Calculated properties

formula	symmetry	theory	remark	result
Co1 La1 S3	No. 62	r2SCAN	-	mean Bader charge on lanthanum atoms 1.88 e; mean Bader charge on cobalt atoms 0.82 e; mean Bader charge on sulfur atoms -0.90 e
Sb1 Sn1 Ti6	No. 200	r2SCAN	-	R(450 nm) 48 %; R(550 nm) 55 %; R(633 nm) 56 %; R(650 nm) 57 %
In1 Ru5 Sc6	No. 71	r2SCAN	-	DOS(EF) 0.37 per eV per atom
As1 C1 Na3 Ni1 O7	No. 11	r²SCAN+U	-	energy above the hull (EAH) 0.0 meV atom⁻¹; D_calc 3.49 g/cc
Ca1 F6 Gd1 Na1	No. 143	r2SCAN	-	total magnetic moment per atom 0.00 μB/atom
Ir1 S1 Zr3	No. 63	r2SCAN	-	unscreened Drude plasma frequency ħω_p 3.25 eV; minimum unscreened plasma energy over polarizations 2.38 eV; lowest-energy plasmon 17.75 eV; quasi-static Q_LSPR (−ε1/ε2) at 633 nm 0.09; solar absorptance of an opaque sample 44 %; T_vis of a 10 nm film 25 %
Au4 Ga4 Mg3	No. 71	r2SCAN	-	average Bader volume of Mg 6.6 Å^3; average Bader volume of Au 29.2 Å^3; average Bader volume of Ga 16.1 Å^3
Ba1 Ir1 Ni1 Si2	No. 119	r2SCAN	-	number of electrons in occupied 5p states per Ba atom 6.0; normalized first moment of the occupied Ba 5p projected density of states about EF -13.91 eV; number of electrons in occupied 3d states per Ni atom 8.9; normalized first moment of the occupied Ni 3d projected density of states about EF -2.54 eV; number of electrons in occupied 5d states per Ir atom 8.2; normalized first moment of the occupied Ir 5d projected density of states about EF -3.88 eV
Bi2 Co1 O6	No. 136	r²SCAN+U	-	total magnetic moment per atom 0.00 μB/atom
magnesium orthotellurate	No. 146	r2SCAN	-	ΔE(VB1–VB2) 0.00 eV
Na2USn2S6	C2/m	r²SCAN+rVV10	-	E_f -1.07 eV atom⁻¹
Ac3 Cu2 O9 Ru1	No. 12	r²SCAN+U	-	total magnetic moment per atom 0.00 μB/atom
Y2IrGa2	C2/m	r2SCAN	-	atomic volume 21.1 Å3/atom
CaNiAs2	I4/mmm	r2SCAN	-	calcium 3d density of states at the Fermi energy per eV per calcium atom 0.29; nickel 3d density of states at the Fermi energy per eV per nickel atom 0.71; arsenic 4s density of states at the Fermi energy per eV per arsenic atom 0.019; arsenic 4p density of states at the Fermi energy per eV per arsenic atom 0.43
BaSi6	Im-3m	r2SCAN	metallic, and in good metals electrons carry most of the heat	K/G 5.20; vl 5.41 km/s; transverse speed of sound 2.12 km/s; average sound speed v_avg 2.40 km/s; Debye temperature 255 K; κL,min 0.68 W m-1 K-1
Ba2 In3 Pt2	No. 12	r2SCAN	-	lightness (L*) 78; CIE 1976 a* coordinate 0.00; b* 7; CIELAB chroma 7